cubic AlTe (Fm-3m, No. 225)
functional: OFR2
electronic DOS in a window of about ±0.4 eV centered on the Fermi energy: 0.380 states/eV per atom

orthorhombic SrZn2Si2N (Fmmm, No. 69)
functional: rVV10
electronic DOS in a window of about ±0.4 eV centered on the Fermi energy: 0.208 states/eV per atom

tetragonal Mo2RuIr5Al4 (I4/mmm, No. 139)
functional: LDA
electronic DOS in a window of about ±0.4 eV centered on the Fermi energy: 0.328 states/eV per atom

ZrVRu2 (P4/mmm)
functional: HSE06
electronic DOS in a window of about ±0.4 eV centered on the Fermi energy: 0.477 states/eV per atom
spin polarisation near the Fermi level: 63.56 %
maximum spin magnetic moment on a single atom: 1.727 Bohr magnetons
mixing energy relative to VRu and ZrRu in the Pm-3m structure: 41.92 meV per atom

tetragonal CaRhN (P4/mmm, No. 123)
functional: PBEsol
electronic DOS in a window of about ±0.4 eV centered on the Fermi energy: 0.469 states/eV per atom

rhombohedral Pd3Zn (R-3m, No. 166)
functional: PBEsol
electronic DOS in a window of about ±0.4 eV centered on the Fermi energy: 0.871 states/eV per atom

monoclinic Mg6Ga3Si2Ge (C2, No. 5), -2.4% biaxial strain parallel to (001), zero out-of-plane strain
functional: HSE06
electronic DOS in a window of about ±0.4 eV centered on the Fermi energy: 0.160 states/eV per atom
E(ε) − E(0): 12.34 meV per atom
half-trace of the in-plane stress tensor (compression negative): -4.468 GPa

orthorhombic Zr3AgAu5Al3 (Imm2, No. 44)
functional: r2SCAN
electronic DOS in a window of about ±0.4 eV centered on the Fermi energy: 0.323 states/eV per atom

orthorhombic BiSe2 (Ibam, No. 72)
functional: vdW-DF3-opt1
electronic DOS in a window of about ±0.4 eV centered on the Fermi energy: 0.278 states/eV per atom

trigonal WTiSe3Te (P3m1, No. 156), biaxially strained by -4.5% in the (0001) plane
functional: optB88-vdW
electronic DOS in a window of about ±0.4 eV centered on the Fermi energy: 0.452 states/eV per atom

cubic Sc6AlSnC2 (Fm-3m, No. 225)
functional: r2SCAN
electronic DOS in a window of about ±0.4 eV centered on the Fermi energy: 0.328 states/eV per atom
G_H: 90.46 GPa
E_Hill: 211.7 GPa
maximum phonon frequency at Γ (simulation cell): 544.4 cm^-1
mixing energy relative to Sc3AlC and Sc3SnC in the Pm-3m structure: -17.07 meV per atom
Poisson's ratio (Hill): 0.170

tetragonal La4Pb3GeO4 (I4mm, No. 107)
functional: r2SCAN
remark: doubtful
electronic DOS in a window of about ±0.4 eV centered on the Fermi energy: 0.307 states/eV per atom

CoAlSi (P4/nmm)
functional: r²SCAN+rVV10
electronic DOS in a window of about ±0.4 eV centered on the Fermi energy: 0.481 states/eV per atom

monoclinic InAl6Sb3As4 (C2/m, No. 12), external pressure of 4 GPa
functional: PBEsol
electronic DOS in a window of about ±0.4 eV centered on the Fermi energy: 0.346 states/eV per atom

rhombohedral HgSbAs (R3m, No. 160)
functional: WC
electronic DOS in a window of about ±0.4 eV centered on the Fermi energy: 0.311 states/eV per atom

orthorhombic GdPd2In (Immm, No. 71)
functional: HSE06
electronic DOS in a window of about ±0.4 eV centered on the Fermi energy: 0.473 states/eV per atom
spin polarisation near the Fermi level: 2.44 %
maximum spin magnetic moment on a single atom: 7.128 Bohr magnetons